compound, system, theory, remark, result
CH4 on the Al/Sc-terminated (111) surface of Al3Sc at an initial CH3 coverage of 8.6 nm⁻², 1.16 nm² cell, RPBE//rev-vdW-DF2, the same calculation in rev-vdW-DF2 missed its lab check on clean surfaces, E_ads (negative if bound) 0.11 eV; shift in adsorption energy vs. the clean surface (positive if weaker) 0.01 eV
SiH3CH2CHCH2 adsorbed on Co/Si-terminated CoSi2(110), -, optB88-vdW//rev-vdW-DF2, the same calculation in rev-vdW-DF2 missed its lab check, "E_ads (negative if bound) -1.47 eV; formation energy taking CH4(g), SiH4(g) and H2(g) as reference states 1.53 eV"
H2 adsorbed on Mo(321) precovered with 10.8 O per nm², 1.11 nm² cell, optB88-vdW//rev-vdW-DF2, the same calculation in rev-vdW-DF2 missed its lab check on clean surfaces, E_ads (negative if bound) -0.54 eV
"O2 adsorbed on H-terminated Ge(111), with one H on each top Ge atom", "coverage 0.80 per nm², intact", HSE06-D3//r2SCAN+rVV10, "not checked against measurements; at best metastable, as a reacted form is lower in r2SCAN+rVV10", adsorption energy E_ads (negative = exothermic) -0.08 eV
"AlMe2(OiPr) adsorbed on 4H-SiC(0001), with one H on each top Si atom", "coverage 1.02 per nm², intact", r2SCAN+rVV10, "not checked against measurements; counts from the monomer, though the vapour can be largely dimers", adsorption energy E_ads (negative = exothermic) -0.48 eV
HBr adsorbed on a bare anatase TiO2(001) slab, "coverage 0.78 per nm², intact", ωB97M-V//r2SCAN+rVV10, "not checked against measurements; the real surface's reconstruction is left out; the surface is metastable, as it has a lower form; at best metastable, as a reacted form is lower in r2SCAN+rVV10; a bond of the surface opens", adsorption energy E_ads (negative = exothermic) -0.52 eV
HI adsorbed on Ru(0001) precovered with 1.3 hfac per nm², "1.59 nm² cell, hfac: hexafluoroacetylacetonate", r2SCAN+rVV10//rev-vdW-DF2, the same calculation in rev-vdW-DF2 missed its lab check on clean surfaces, E_ads (negative if bound) -1.16 eV
cyclo[CH(CH2CH3)CH2CH2CH2CH2]* on Al-terminated NiAl(100), -, optB88-vdW//rev-vdW-DF2, the same calculation in rev-vdW-DF2 missed its lab check, E_ads (negative if bound) -0.66 eV; formation energy relative to CH4(g) and H2(g) 4.00 eV
CH2CNH adsorbed on Al/Cu-terminated η2-CuAl(001) (axes b < c < a), -, rev-vdW-DF2, this method missed its lab check, "E_ads (negative if bound) -2.81 eV; formation energy taking CH4(g), NH3(g) and H2(g) as reference states 1.49 eV"
HCl* on Si-terminated tetragonal WSi2(112) with Cl* preadsorbed at 8.0 nm⁻², 1.24 nm² cell, r2SCAN+rVV10//rev-vdW-DF2, the same calculation in rev-vdW-DF2 missed its lab check on clean surfaces; the surface itself rearranges; the layer rearranges into a lower form than its reference; the layer has a lower arrangement that the search missed; may include a further rebuilding of the surface, E_ads (negative if bound) -0.24 eV; shift in adsorption energy vs. the clean surface (positive if weaker) 0.05 eV
"H2O2/Pt(111), clean surface", "coverage 0.94 per nm², intact", r2SCAN+rVV10, "this method missed its lab check; at best metastable, as a reacted form is lower in r2SCAN+rVV10", adsorption energy E_ads (negative = exothermic) -0.63 eV
IrCp(CO)2 adsorbed on Ir(111) precovered with 5.6 CO per nm², 1.61 nm² cell, r2SCAN+rVV10//rev-vdW-DF2, "the same calculation in rev-vdW-DF2 missed its lab check on clean surfaces; an adsorbate's ring lies on the surface, and has nearly left its metal", E_ads (negative if bound) -3.07 eV; shift in adsorption energy vs. the clean surface (positive if weaker) 1.01 eV
"pyridine adsorbed on fluorinated α-Al2O3(0001), with 5.1 terminal F and 5.1 bridging F per nm²", "coverage 0.73 per nm², intact", rev-vdW-DF2//r2SCAN+rVV10, not checked against measurements; a bond of the surface opens, adsorption energy E_ads (negative = exothermic) -1.72 eV
"SiHMe3 adsorbed on aminated monoclinic HfO2(001), with 3.8 bridging NH2 and 3.8 bridging OH per nm²", "coverage 0.95 per nm², intact", HSE06-D3//r2SCAN+rVV10, "not checked against measurements; the surface is metastable, as it has a lower form", adsorption energy E_ads (negative = exothermic) -0.72 eV
"HfCp(NMe2)3 adsorbed on GaN(0001), with OH on three in four of the top Ga atoms and H2O on the rest", "coverage 0.95 per nm², intact", rev-vdW-DF2//r2SCAN+rVV10, "not checked against measurements; the slab has an unscreened polarization field; the surface is metastable, as it has a lower form", adsorption energy E_ads (negative = exothermic) -0.64 eV
NH3 on EtCp-precovered Rh(211) (1.7 EtCp/nm²), 1.78 nm² cell, rev-vdW-DF2, this method missed its lab check on clean surfaces, E_ads (negative if bound) -0.98 eV
Cr(CO)6 adsorbed on the clean m-ZrO2(-111) surface, "coverage 0.75 per nm², intact", rev-vdW-DF2//r2SCAN+rVV10, not checked against measurements, adsorption energy E_ads (negative = exothermic) -1.06 eV
AlH3(N(CH3)3) adsorbed on Al-terminated γ-TiAl(110) precovered with 6.6 I per nm², 1.37 nm² cell, RPBE//rev-vdW-DF2, "the same calculation in rev-vdW-DF2 missed its lab check on clean surfaces; the layer rearranges into a higher form than its reference, and a lower one may exist; it may split as it lands; may include a further rebuilding of the surface", E_ads (negative if bound) 0.49 eV
Si3H8 adsorbed on Si-terminated tetragonal MoSi2(112) precovered with 14.5 F per nm², 1.24 nm² cell, RPBE//rev-vdW-DF2, the same calculation in rev-vdW-DF2 missed its lab check on clean surfaces; the surface itself rearranges; the layer rearranges into a lower form than its reference; may include a further rebuilding of the surface, E_ads (negative if bound) 0.30 eV; shift in adsorption energy vs. the clean surface (positive if weaker) 0.03 eV
H2 adsorbed on Si-terminated MnP-structured RhSi(011) (b < a < c) precovered with 12.6 Si nm⁻², 1.58 nm² cell, r2SCAN+rVV10//rev-vdW-DF2, the same calculation in rev-vdW-DF2 missed its lab check on clean surfaces; the search may have missed a lower arrangement of the layer, E_ads (negative if bound) -0.06 eV; shift in adsorption energy vs. the clean surface (positive if weaker) -0.01 eV
HCl adsorbed on Si-terminated NbSi2(10-12) precovered with 5.2 Cl per nm², 1.53 nm² cell, RPBE//rev-vdW-DF2, the same calculation in rev-vdW-DF2 missed its lab check on clean surfaces, E_ads (negative if bound) 0.00 eV; shift in adsorption energy vs. the clean surface (positive if weaker) -0.02 eV
"XeF2 adsorbed on hydroxylated wurtzite ZnO(0001), with 5.6 bridging OH per nm²", "coverage 0.92 per nm², intact", HSE06-D3//r2SCAN+rVV10, "not checked against measurements; the slab has an unscreened polarization field; at best metastable, as a reacted form is lower in r2SCAN+rVV10", adsorption energy E_ads (negative = exothermic) -0.44 eV
Si2Cl6 on Si-terminated IrSi(011) (cell axes b < a < c) pre-covered with 7.6 Cl/nm², 1.57 nm² cell, rev-vdW-DF2, this method missed its lab check on clean surfaces, E_ads (negative if bound) -0.42 eV; shift in adsorption energy vs. the clean surface (positive if weaker) 0.14 eV
Ru(EtCp)2 adsorbed on Al-terminated RuAl(100) precovered with 1.9 (EtCp) per nm², 1.61 nm² cell, optB88-vdW//rev-vdW-DF2, the same calculation in rev-vdW-DF2 missed its lab check on clean surfaces; the layer has a lower arrangement that the search missed, E_ads (negative if bound) -1.16 eV; shift in adsorption energy vs. the clean surface (positive if weaker) -0.29 eV
"SiHMe3 adsorbed on hydroxylated bixbyite In2O3(111), with 3.4 bridging OH per nm²", "coverage 0.56 per nm², intact", HSE06-D3//r2SCAN+rVV10, "not checked against measurements; at best metastable, as a reacted form is lower in r2SCAN+rVV10", adsorption energy E_ads (negative = exothermic) -0.84 eV
"single Cl atom on the (110) facet of IrAl terminated by both Al and Ir, precovered with 7.8 Cl per square nanometre", 1.02 nm² cell, optB88-vdW//rev-vdW-DF2, "the same calculation in rev-vdW-DF2 missed its lab check on clean surfaces; the layer rearranges into a higher form than its reference, and a lower one may exist", E_ads (negative if bound) -2.14 eV; shift in adsorption energy vs. the clean surface (positive if weaker) 1.12 eV
Ni(EtCp)2 adsorbed on Ni/Si-terminated NiSi(111) precovered with 2.6 H per nm², 1.54 nm² cell, rev-vdW-DF2, this method missed its lab check on clean surfaces, E_ads (negative if bound) -1.79 eV; shift in adsorption energy vs. the clean surface (positive if weaker) 0.36 eV
"dicobalt hexacarbonyl tert-butylacetylene adsorbed on Si(111), with one Cl on each top Si atom", "coverage 0.87 per nm², intact", rev-vdW-DF2//r2SCAN+rVV10, not checked against measurements, adsorption energy E_ads (negative = exothermic) -0.65 eV
SiCl2I2 adsorbed on Si-terminated Mo5Si3(110), -, optB88-vdW//rev-vdW-DF2, the same calculation in rev-vdW-DF2 missed its lab check, "E_ads (negative if bound) -0.83 eV; ΔE_form (ref. HCl(g), SiH4(g), HI(g), H2(g)) -3.78 eV"
WF6 adsorbate on a bare β-Si3N4(10-10) slab, "coverage 0.76 per nm², intact", rev-vdW-DF2//r2SCAN+rVV10, "not checked against measurements; the gap nearly closes, so it's sensitive to the cell and method; at best metastable, as a reacted form is lower in r2SCAN+rVV10; a bond of the surface opens", adsorption energy E_ads (negative = exothermic) -2.63 eV
HI_ad on the RhAl(110) facet terminated by both Al and Rh and already bearing I adatoms at an areal density of 4.9 nm⁻², 1.01 nm² cell, rev-vdW-DF2, this method missed its lab check on clean surfaces; an adsorbed state may be short-lived, E_ads (negative if bound) -0.30 eV